Computed values

At the r2SCAN+rVV10 level, Cu_3 cluster on α-cristobalite SiO<sub>2</sub>(101) functionalized with F at 4.9 per nm² (lowest-energy flat-lying configuration) (remark: the flat form isn't level) shows a minimum intra-cluster Cu-Cu bond length of 2.25 angstrom, a closest contact with a surface F atom of 2.11 angstrom, a net Bader charge of the cluster of 0.08 e, a net spin magnetization of the cluster by Hirshfeld partitioning of 0.9 Bohr magnetons and an E<sub>adh</sub>, frozen free-cluster reference (positive = bound) of 0.67 eV.